Relaxed structures from a DFT study of O on As's site at the Al core of the 30° Shockley partial in AlAs (F-43m)

They can include metastable forms and reference structures, such as a clean host or a free molecule. Learned potentials proposed many of the starting structures, and made any amorphous part.

The defect in the dipole's cell (Al288As287O, charge +1), relaxed in r2SCAN:
576
Lattice="21.4726 -19.6914 0.9582 20.3661 19.6914 -0.876 0 0 16.0645" pbc="T T T"
As 12.508 9.422 -0.358
Al 28.768 10.237 -0.318
As 17.22 6.143 -0.199
As 24.192 6.129 -0.181
Al 26.5 6.947 -0.238
Al 19.546 6.95 -0.172
As 19.513 9.409 -0.186
As 26.467 9.402 -0.241
Al 14.844 10.233 -0.243
Al 21.834 10.22 -0.186
As 14.863 12.701 -0.216
As 21.831 12.679 -0.151
Al 17.199 13.507 -0.15
Al 24.146 13.494 -0.182
As 21.961 2.856 -0.09
Al 17.293 3.687 -0.133
Al 24.271 3.673 -0.117
As 17.255 15.972 -0.061
As 24.165 15.954 -0.106
Al 15.247 0.418 0.045
Al 22.103 0.401 0.048
Al 19.593 16.801 -0.045
As 12.999 -0.458 0.13
As 19.788 -0.411 0.058
As 26.867 -0.392 0.073
As 17.601 -3.681 0.205
As 24.615 -3.674 0.219
Al 19.914 -2.866 0.176
Al 13.019 -2.921 0.281
Al 26.95 -2.863 0.275
As 29.331 -6.957 0.406
Al 10.744 -6.304 0.461
As 10.78 -3.893 0.468
As 8.402 -7.013 0.589
Al 31.617 -6.007 0.557
As 31.555 -3.475 0.579
Al 6.098 -2.902 0.706
Al 33.953 -2.865 0.821
As 6.141 -0.43 0.847
Al 3.9 0.44 0.952
As 34.05 -0.382 1.13
As 41.238 -0.424 1.063
Al 38.937 0.414 1.125
As 4.23 2.882 1.204
Al 31.876 0.731 1.263
Al 6.593 3.682 1.273
O 30.151 0.387 1.443
Al 34.582 3.775 1.414
As 6.65 6.142 1.378
As 34.582 6.213 1.483
As 32.256 3.056 1.6
Al 8.998 6.93 1.564
Al 11.339 10.266 1.626
As 11.442 2.819 1.669
As 13.706 6.14 1.719
Al 29.949 7.011 1.658
As 29.941 9.454 1.674
As 9.595 -0.612 1.755
Al 13.767 3.68 1.791
Al 27.75 3.672 1.83
As 20.712 6.132 1.843
As 27.668 6.136 1.764
Al 23.029 6.944 1.829
Al 16.039 6.955 1.796
As 16.018 9.417 1.775
As 22.993 9.402 1.818
Al 18.348 10.227 1.821
Al 25.307 10.213 1.777
As 25.297 12.67 1.809
As 25.445 2.846 1.886
As 18.467 2.862 1.897
Al 20.786 3.675 1.906
As 18.358 12.689 1.856
Al 20.683 13.504 1.868
Al 23.052 16.799 1.929
Al 25.624 0.385 2.048
As 20.73 15.966 1.952
As 16.32 -0.411 2.108
As 23.303 -0.42 2.055
Al 11.788 0.404 2.057
Al 18.627 0.41 2.063
As 18.75 -16.816 2.195
Al 21.072 -15.985 2.162
As 21.138 -13.526 2.242
As 21.093 -3.688 2.19
Al 16.445 -2.868 2.215
Al 23.412 -2.875 2.204
Al 16.532 -12.679 2.291
Al 23.464 -12.708 2.255
As 16.532 -10.228 2.324
As 23.489 -10.248 2.287
Al 18.848 -9.415 2.284
Al 25.817 -9.434 2.337
As 18.828 -6.959 2.27
As 25.816 -6.973 2.315
Al 14.184 -6.16 2.349
Al 21.146 -6.145 2.258
As 14.144 -3.702 2.309
As 28.124 -3.707 2.311
Al 28.147 -6.157 2.393
Al 9.562 -3.014 2.394
As 30.491 -10.284 2.485
Al 11.894 -9.444 2.457
As 11.882 -6.998 2.492
As 32.822 -6.941 2.547
Al 7.237 -6.206 2.608
Al 35.16 -6.149 2.736
As 7.251 -3.755 2.664
Al 30.352 -2.605 2.662
Al 7.493 0.413 2.734
As 35.198 -3.672 2.813
Al 37.554 -2.881 2.9
As 2.823 -0.427 2.968
Al 0.531 0.417 3.022
As 37.672 -0.408 3.076
Al 35.375 0.477 3.137
Al 29.418 -0.097 3.304
As 7.816 2.821 3.267
As 35.644 2.911 3.419
Al 33.429 6.986 3.521
Al 10.188 3.588 3.611
Al 31.032 3.749 3.633
As 10.18 6.072 3.601
As 31.112 6.192 3.641
As 28.923 2.577 3.706
Al 12.51 6.938 3.705
As 12.507 9.416 3.658
Al 28.775 10.247 3.692
As 14.949 2.858 3.839
As 17.213 6.134 3.818
As 24.199 6.126 3.831
Al 19.54 6.947 3.845
Al 26.509 6.945 3.774
As 19.513 9.408 3.83
As 26.473 9.404 3.774
Al 14.839 10.238 3.77
Al 21.835 10.222 3.831
As 14.854 12.71 3.794
Al 24.16 13.504 3.833
As 21.963 2.852 3.919
Al 17.283 3.675 3.888
Al 24.273 3.666 3.878
As 21.841 12.685 3.865
Al 17.191 13.514 3.861
As 17.238 15.98 3.944
As 24.211 15.97 3.908
As 26.927 -0.445 3.978
Al 22.126 0.397 4.045
Al 19.574 16.802 3.966
As 19.82 -0.418 4.063
Al 15.094 0.41 4.083
As 22.213 -16.815 4.163
Al 17.607 -15.977 4.212
Al 24.547 -15.987 4.177
As 17.614 -3.694 4.218
As 24.576 -3.706 4.235
Al 19.924 -2.873 4.189
As 12.754 -0.426 4.193
As 17.662 -13.519 4.289
As 24.62 -13.529 4.266
Al 19.983 -12.701 4.257
Al 26.955 -12.717 4.336
As 19.999 -10.242 4.29
Al 15.372 -9.429 4.345
Al 22.322 -9.427 4.291
As 15.354 -6.976 4.34
As 22.308 -6.969 4.275
Al 17.665 -6.151 4.28
Al 24.634 -6.161 4.307
Al 12.959 -2.881 4.302
Al 26.895 -2.888 4.252
As 13.064 -10.264 4.43
As 26.989 -10.254 4.357
As 29.336 -6.972 4.429
Al 29.324 -9.443 4.472
Al 10.687 -6.145 4.484
As 10.645 -3.655 4.499
As 31.705 -3.675 4.514
As 8.393 -6.992 4.603
Al 31.67 -6.139 4.552
Al 6.168 -2.901 4.718
As 6.424 -0.435 4.814
Al 34.037 -2.897 4.853
Al 4.081 0.409 4.938
As 41.159 -0.421 5.067
Al 38.857 0.42 5.119
As 34.286 -0.422 5.159
As 4.26 2.865 5.211
Al 6.61 3.67 5.273
As 6.659 6.133 5.383
Al 34.567 3.778 5.471
As 34.583 6.214 5.522
As 32.252 3.029 5.643
Al 9.001 6.925 5.575
Al 32.215 0.637 5.732
As 11.398 2.789 5.711
Al 27.77 3.553 5.707
As 27.685 6.049 5.731
As 13.694 6.121 5.741
Al 29.943 6.991 5.656
As 29.936 9.438 5.676
Al 11.347 10.242 5.656
Al 13.744 3.655 5.818
Al 16.029 6.946 5.811
Al 23.031 6.937 5.837
As 16.012 9.411 5.786
As 22.992 9.396 5.833
Al 18.343 10.225 5.834
Al 25.306 10.206 5.789
As 25.291 12.662 5.829
As 25.445 2.823 5.873
As 18.473 2.86 5.91
Al 20.793 3.672 5.916
As 20.713 6.129 5.857
As 18.355 12.69 5.865
Al 20.681 13.507 5.878
Al 23.053 16.806 5.928
As 30.152 -0.458 5.995
As 23.321 -0.428 6.047
Al 18.641 0.407 6.045
Al 25.657 0.37 5.961
As 20.731 15.97 5.954
As 16.339 -0.419 6.061
As 18.728 -16.816 6.207
Al 21.056 -15.986 6.176
As 21.084 -3.692 6.214
Al 16.444 -2.875 6.213
Al 23.402 -2.881 6.217
As 21.131 -13.527 6.257
Al 16.531 -12.68 6.316
Al 23.457 -12.704 6.272
As 16.529 -10.228 6.348
As 23.487 -10.245 6.303
Al 18.845 -9.417 6.304
As 18.822 -6.961 6.293
As 25.817 -6.972 6.33
Al 14.185 -6.17 6.347
Al 21.141 -6.149 6.277
As 14.144 -3.713 6.285
As 28.129 -3.687 6.31
Al 11.662 0.39 6.276
Al 11.889 -9.458 6.436
Al 25.817 -9.433 6.355
As 11.881 -7.012 6.436
Al 28.147 -6.148 6.41
Al 30.478 -2.862 6.447
As 30.494 -10.291 6.501
As 32.838 -6.977 6.587
Al 7.231 -6.219 6.635
Al 9.534 -3.011 6.632
As 7.228 -3.772 6.719
Al 35.17 -6.164 6.766
As 35.219 -3.691 6.867
Al 37.57 -2.888 6.932
As 2.841 -0.416 6.907
Al 0.539 0.418 6.979
Al 7.362 0.437 6.957
As 37.724 -0.422 7.135
Al 35.438 0.445 7.247
As 9.539 -0.605 7.255
As 7.778 2.855 7.305
As 35.652 2.896 7.454
Al 33.421 7.021 7.549
Al 10.165 3.605 7.643
As 10.172 6.082 7.622
Al 31.083 3.794 7.682
As 31.106 6.232 7.657
Al 12.508 6.935 7.728
As 12.511 9.408 7.688
Al 28.768 10.224 7.699
As 28.849 2.856 7.802
As 17.218 6.143 7.833
As 24.201 6.109 7.837
Al 26.519 6.899 7.752
As 19.509 9.41 7.845
As 26.474 9.366 7.771
Al 14.845 10.227 7.789
Al 21.831 10.22 7.843
As 14.869 12.694 7.816
Al 24.141 13.497 7.846
As 21.969 2.846 7.93
As 14.972 2.861 7.853
Al 24.285 3.65 7.887
Al 17.294 3.686 7.898
Al 19.544 6.95 7.858
As 21.826 12.681 7.88
Al 17.202 13.507 7.881
As 24.16 15.956 7.925
As 26.715 -0.437 8.049
Al 22.125 0.391 8.046
Al 28.994 0.409 7.973
As 17.263 15.97 7.966
Al 19.597 16.803 7.984
As 19.801 -0.414 8.078
Al 15.249 0.418 8.079
As 22.215 -16.815 8.167
Al 17.602 -15.979 8.237
Al 24.552 -15.99 8.179
As 17.597 -3.685 8.237
As 24.586 -3.702 8.244
Al 19.911 -2.87 8.206
As 13 -0.459 8.163
As 17.665 -13.521 8.309
As 24.623 -13.531 8.273
Al 19.984 -12.701 8.276
Al 26.961 -12.727 8.345
As 20.002 -10.243 8.306
Al 22.323 -9.428 8.309
As 22.31 -6.97 8.291
Al 24.634 -6.158 8.32
Al 17.655 -6.143 8.298
Al 13.018 -2.923 8.313
Al 26.912 -2.886 8.276
As 26.991 -10.26 8.372
As 13.048 -10.22 8.45
Al 15.365 -9.415 8.365
As 15.34 -6.96 8.36
As 29.336 -6.969 8.443
Al 29.326 -9.444 8.486
Al 10.742 -6.309 8.49
As 10.779 -3.897 8.499
As 31.696 -3.639 8.509
As 8.4 -7.024 8.614
Al 31.666 -6.121 8.562
Al 6.094 -2.902 8.737
Al 34.04 -2.834 8.876
As 6.136 -0.429 8.876
Al 3.893 0.44 8.98
As 41.249 -0.423 9.078
Al 38.95 0.415 9.134
As 34.184 -0.371 9.207
As 4.228 2.882 9.235
Al 6.591 3.682 9.306
As 6.649 6.142 9.412
Al 34.538 3.767 9.492
As 34.585 6.21 9.53
Al 8.997 6.928 9.598
As 11.443 2.818 9.703
As 32.232 3.029 9.653
Al 29.947 7.022 9.68
As 29.938 9.464 9.697
Al 11.342 10.256 9.674
As 9.592 -0.613 9.787
Al 13.768 3.68 9.827
Al 27.721 3.679 9.829
As 13.706 6.141 9.761
As 27.666 6.138 9.781
Al 23.035 6.936 9.847
Al 16.04 6.954 9.83
As 16.017 9.416 9.81
As 22.995 9.395 9.842
Al 25.31 10.206 9.785
As 25.297 12.666 9.83
As 25.428 2.849 9.919
As 18.472 2.861 9.926
Al 20.794 3.669 9.929
As 20.716 6.127 9.869
Al 18.347 10.227 9.855
As 18.355 12.69 9.892
Al 20.68 13.506 9.901
As 30.08 -0.442 10.011
As 20.726 15.968 9.987
Al 23.049 16.8 9.963
As 16.331 -0.41 10.138
As 23.273 -0.428 10.088
Al 11.787 0.403 10.09
Al 18.644 0.409 10.09
Al 25.574 0.395 10.057
As 18.747 -16.816 10.221
Al 21.068 -15.987 10.19
As 21.087 -3.691 10.223
Al 16.448 -2.867 10.247
Al 23.407 -2.882 10.232
As 21.139 -13.528 10.273
Al 16.529 -12.679 10.331
Al 23.464 -12.71 10.287
As 23.488 -10.25 10.319
Al 18.847 -9.416 10.317
As 18.825 -6.96 10.303
As 25.809 -6.977 10.344
Al 21.143 -6.147 10.29
As 14.146 -3.7 10.341
As 28.096 -3.701 10.335
Al 32.201 0.679 10.323
As 16.532 -10.227 10.359
Al 25.816 -9.437 10.368
Al 14.184 -6.158 10.381
Al 28.137 -6.16 10.425
Al 9.561 -3.015 10.424
Al 30.412 -2.847 10.421
As 30.492 -10.285 10.52
Al 11.893 -9.44 10.489
As 11.882 -6.994 10.523
As 32.833 -6.956 10.602
Al 7.237 -6.208 10.632
As 7.249 -3.757 10.693
Al 35.174 -6.166 10.774
Al 7.489 0.413 10.765
As 35.231 -3.699 10.861
Al 37.583 -2.889 10.942
As 2.821 -0.426 10.999
As 37.8 -0.43 11.123
Al 0.528 0.418 11.052
Al 35.51 0.39 11.197
As 7.816 2.821 11.3
As 35.66 2.866 11.452
Al 10.188 3.589 11.644
As 10.18 6.073 11.635
Al 33.434 7.015 11.557
Al 31.139 3.845 11.693
As 31.106 6.274 11.679
Al 12.507 6.946 11.747
As 12.502 9.427 11.711
Al 28.775 10.259 11.717
As 28.892 2.875 11.835
As 17.217 6.134 11.85
Al 26.494 6.977 11.782
As 26.469 9.428 11.792
Al 14.841 10.234 11.809
As 14.854 12.702 11.84
As 14.953 2.858 11.871
Al 17.288 3.675 11.918
Al 24.261 3.673 11.919
As 24.195 6.132 11.86
Al 19.546 6.945 11.874
As 19.516 9.406 11.861
Al 21.84 10.22 11.858
As 21.843 12.683 11.895
Al 17.19 13.508 11.904
Al 24.162 13.5 11.86
As 24.211 15.968 11.939
As 21.958 2.854 11.954
As 17.238 15.971 11.998
Al 19.574 16.799 12.009
As 19.826 -0.415 12.104
As 26.724 -0.422 12.109
Al 15.1 0.411 12.113
Al 22.131 0.402 12.094
Al 29.015 0.408 12.059
As 22.212 -16.814 12.193
Al 17.599 -15.985 12.245
Al 24.546 -15.986 12.208
Al 19.929 -2.871 12.224
As 12.758 -0.424 12.224
As 17.67 -13.523 12.321
As 24.622 -13.526 12.299
Al 19.986 -12.701 12.289
As 20.003 -10.24 12.322
Al 22.325 -9.424 12.324
As 22.31 -6.965 12.307
Al 24.635 -6.154 12.338
Al 17.67 -6.144 12.313
As 17.619 -3.689 12.252
As 24.583 -3.696 12.266
Al 12.961 -2.877 12.333
Al 26.905 -2.874 12.309
Al 26.957 -12.712 12.368
As 26.992 -10.246 12.39
Al 15.38 -9.416 12.378
As 15.359 -6.965 12.373
As 13.073 -10.239 12.464
Al 29.327 -9.429 12.503
As 29.34 -6.952 12.458
Al 10.688 -6.138 12.514
As 10.645 -3.649 12.529
As 31.684 -3.581 12.505
As 8.393 -6.982 12.631
Al 31.662 -6.077 12.573
Al 6.168 -2.903 12.749
As 6.421 -0.435 12.846
Al 34.064 -2.864 12.868
Al 32.288 0.694 12.922
Al 4.077 0.41 12.972
As 41.19 -0.426 13.119
As 34.415 -0.443 13.234
Al 38.896 0.414 13.18
As 4.259 2.867 13.243
Al 6.61 3.673 13.305
As 6.66 6.138 13.416
Al 34.572 3.78 13.48
As 34.601 6.222 13.544
Al 9.003 6.933 13.606
As 11.399 2.789 13.743
As 32.286 3.03 13.676
Al 29.943 7.047 13.692
As 29.937 9.483 13.715
Al 11.33 10.294 13.694
Al 13.746 3.655 13.849
Al 27.691 3.747 13.788
As 13.697 6.121 13.774
As 27.652 6.192 13.785
Al 16.033 6.945 13.844
As 16.016 9.41 13.822
Al 25.306 10.212 13.822
As 18.474 2.863 13.944
As 25.422 2.862 13.934
As 20.715 6.132 13.89
Al 23.031 6.943 13.872
As 22.993 9.4 13.864
Al 18.347 10.222 13.868
As 18.359 12.686 13.903
As 25.293 12.667 13.861
Al 20.685 13.503 13.912
Al 20.792 3.675 13.954
As 20.734 15.966 13.993
Al 23.056 16.803 13.963
As 16.341 -0.416 14.094
As 23.299 -0.415 14.132
As 30.325 -0.32 14.103
Al 18.642 0.41 14.082
Al 25.611 0.41 14.118
As 18.74 -16.817 14.238
Al 21.062 -15.984 14.21
As 21.096 -3.684 14.248
Al 16.448 -2.871 14.246
As 21.137 -13.524 14.29
Al 16.542 -12.671 14.342
Al 23.461 -12.698 14.305
As 23.492 -10.238 14.335
Al 18.854 -9.409 14.336
As 18.83 -6.953 14.325
Al 21.149 -6.141 14.311
As 14.147 -3.705 14.318
As 28.13 -3.66 14.348
Al 23.415 -2.871 14.26
Al 11.663 0.391 14.307
As 16.539 -10.219 14.38
Al 25.822 -9.422 14.388
As 25.822 -6.958 14.361
Al 14.19 -6.16 14.38
Al 28.15 -6.129 14.439
As 30.493 -10.28 14.532
Al 11.896 -9.436 14.467
As 11.885 -6.993 14.468
Al 30.446 -2.774 14.459
As 32.8 -6.9 14.639
Al 7.234 -6.217 14.668
Al 9.535 -3.009 14.664
Al 35.157 -6.158 14.802
As 7.229 -3.771 14.751
As 35.19 -3.694 14.905
As 2.848 -0.419 14.949
Al 37.552 -2.887 14.976
Al 0.547 0.417 15.03
Al 7.362 0.437 14.988
As 37.74 -0.425 15.198
As 9.54 -0.603 15.287
Al 35.449 0.435 15.263
As 7.778 2.856 15.336
As 35.673 2.887 15.464
Al 33.438 7.043 15.56
Al 10.166 3.607 15.673
Al 31.106 3.855 15.654
As 10.172 6.086 15.651
As 31.119 6.28 15.683
As 28.837 3.011 15.797
Al 12.506 6.944 15.754
As 14.972 2.86 15.884
Al 29.112 0.617 16.029
As 22.219 -16.815 16.203
Al 24.555 -15.988 16.214
Al 17.619 -15.98 16.266
As 17.672 -13.52 16.338
As 24.625 -13.528 16.306
Al 19.989 -12.697 16.307
As 20.009 -10.237 16.339
Al 22.33 -9.418 16.342
As 22.323 -6.957 16.324
Al 17.66 -6.138 16.33
Al 26.963 -12.721 16.377
As 26.994 -10.253 16.404
Al 15.373 -9.406 16.393
As 15.345 -6.952 16.391
Al 24.649 -6.138 16.357
As 13.056 -10.203 16.478
Al 29.328 -9.434 16.516
